r²SCAN+rVV10 run on Sc12TiIn3 (space group P4/mmm), neutral O interstitial, 32-atom cell, from the pure elements finished: defect formation enthalpy ΔHf = -6.81 eV
r²SCAN run on Pt3In8Ga (space group #221), neutral Pt vacancy, 24-atom cell, from the pure elements finished: defect formation enthalpy ΔHf = 2.25 eV
r²SCAN run on AgF (silver(I) fluoride) (space group #194), neutral native F interstitial, 36-atom cell, F-rich finished: defect formation enthalpy ΔHf = -0.70 eV
PET-MAD-S 1.6 (machine-learned potential) run on ZrTa2C3 (space group #15), neutral H in an interstitial position, 36-atom cell, from the pure elements finished: defect formation enthalpy ΔHf = 1.38 eV
HSE06 run on Ga2AlN3 (space group #115), neutral Ga vacancy (site 2 of 3), 48-atom cell, from the pure elements (remark: doubtful: it includes the strain energy of another functional's geometry) finished: defect formation enthalpy ΔHf = 8.44 eV
r²SCAN run on PbCd3Se2Te2 (space group #6), neutral native Se interstitial, 32-atom cell, from the pure elements finished: defect formation enthalpy ΔHf = 0.85 eV
r²SCAN run on ScCrO3 (scandium chromite) (space group #62), neutral Cr vacancy, 40-atom cell, from the pure elements (remark: not the ground state; doubtful) finished: defect formation enthalpy ΔHf = 6.21 eV
PET-OMAD-S (machine-learned potential) run on Mo2PtAl9 (space group #146), neutral Al-on-Mo antisite (next to 9 Al and 3 Pt), 48-atom cell, from the pure elements finished: defect formation enthalpy ΔHf = -0.68 eV
MACE-MPA-0 (machine-learned potential) run on MnPd3 (space group P63/mmc), neutral Pd vacancy, 24-atom cell, Mn-rich finished: defect formation enthalpy ΔHf = 1.06 eV
LDA run on InAl3P2As2 (space group #1), neutral P-on-Al antisite (site 3 of 3), 32-atom cell, from the pure elements (remark: doubtful: it includes the strain energy of another functional's geometry) finished: defect formation enthalpy ΔHf = 2.75 eV
vdW-DF3-opt2 run on In4Al2P5Sb (space group #1), neutral native Sb interstitial, 48-atom cell, from the pure elements (remark: doubtful: it includes the strain energy of another functional's geometry) finished: defect formation enthalpy ΔHf = 3.80 eV
r²SCAN run on La2MnPt4Si3 (space group #115), neutral La vacancy, 30-atom cell, from the pure elements (remark: not the ground state) finished: defect formation enthalpy ΔHf = 4.45 eV
HSE06+D3(BJ) run on Hf3PtSe8 (space group #12), neutral Hf vacancy (site 1 of 2), 36-atom cell, from the pure elements (remark: doubtful: it includes the strain energy of another functional's geometry) finished: defect formation enthalpy ΔHf = 7.45 eV
MACE-MPA-0 (machine-learned potential) run on Ni2CuSb (space group Fm-3m), neutral Ni vacancy, 32-atom cell, from the pure elements finished: defect formation enthalpy ΔHf = -0.05 eV
r²SCAN run on V2CSi (space group #194), neutral Si-on-vanadium antisite, 32-atom cell, from the pure elements finished: defect formation enthalpy ΔHf = 3.78 eV
LDA run on GaBPAs (space group R3m), neutral P vacancy, under -1.2% of biaxial strain in the (0001) plane (on the ordered crystal's own axes), 28-atom cell, from the pure elements finished: defect formation enthalpy ΔHf = 1.80 eV
LDA run on LaScZn4 (space group #216), neutral Zn-on-Sc antisite, 24-atom cell, from the pure elements (remark: doubtful: it includes the strain energy of another functional's geometry) finished: defect formation enthalpy ΔHf = 0.80 eV
PBEsol run on Ir3PtNi4Si8 (space group Pm), neutral Ni vacancy (site 4 of 4), 32-atom cell, from the pure elements finished: defect formation enthalpy ΔHf = 2.02 eV
PET-MAD-S 1.6 (machine-learned potential) run on SrAg2Te2 (space group #139), neutral Ag vacancy, 25-atom cell, from the pure elements finished: defect formation enthalpy ΔHf = 0.30 eV
MACE-MPA-0 (machine-learned potential) run on SnSi9 (space group I-4), neutral Si-on-Sn antisite, 40-atom cell, Sn-rich finished: defect formation enthalpy ΔHf = -0.35 eV
r²SCAN run on Zn8SeTe7 (space group P3m1), neutral Zn vacancy (site 3 of 8), 48-atom cell, from the pure elements finished: defect formation enthalpy ΔHf = 2.79 eV
HSE06 run on Ti2PdSi2 (space group #12), neutral Ti vacancy (site 1 of 2), 30-atom cell, from the pure elements (remark: doubtful: it includes the strain energy of another functional's geometry) finished: defect formation enthalpy ΔHf = 2.85 eV
PBEsol run on Cd4Sn5GeO16 (space group #2), neutral native Sn interstitial, 26-atom cell, from the pure elements finished: defect formation enthalpy ΔHf = 0.32 eV
r²SCAN run on TiV2Ru (space group #216), neutral vanadium-on-Ti antisite, 32-atom cell, from the pure elements finished: defect formation enthalpy ΔHf = -0.06 eV
HSE06 run on NbN (niobium nitride) (space group #189), neutral Nb vacancy (3-fold site), 36-atom cell, N-rich (remark: doubtful: it includes the strain energy of another functional's geometry) finished: defect formation enthalpy ΔHf = 2.93 eV
MACE-MPA-0 (machine-learned potential) run on Ba2AlTaO6 (barium aluminum tantalate) (space group #225), neutral H in an interstitial position, 40-atom cell, from the pure elements finished: defect formation enthalpy ΔHf = 1.11 eV
r²SCAN run on La3ZrO (space group #221), neutral O vacancy, 40-atom cell, from the pure elements finished: defect formation enthalpy ΔHf = 7.13 eV
HSE06 run on LaAg6Al6 (space group #12), neutral native La interstitial, 26-atom cell, from the pure elements (remark: doubtful: it includes the strain energy of another functional's geometry) finished: defect formation enthalpy ΔHf = 4.56 eV
r²SCAN run on ScInS3, neutral Sc vacancy in a sheet, 20-atom cell, from the pure elements (remark: doubtful: the cell, or its vacuum, may be too small for this result) finished: defect formation enthalpy ΔHf = 7.85 eV
PBEsol run on ordered GaAs0.375Sb0.625 (space group #38), neutral Ga-on-As antisite (site 2 of 2), 32-atom cell, from the pure elements finished: defect formation enthalpy ΔHf = 1.36 eV
r²SCAN run on BaVO2H (space group #123), neutral native O interstitial, 30-atom cell, from the pure elements finished: defect formation enthalpy ΔHf = -2.86 eV
HSE06 run on LaTiO3 (lanthanum titanium trioxide) (space group #167), neutral He in an interstitial position, 30-atom cell, from the pure elements (remark: doubtful: it includes the strain energy of another functional's geometry) finished: defect formation enthalpy ΔHf = 2.06 eV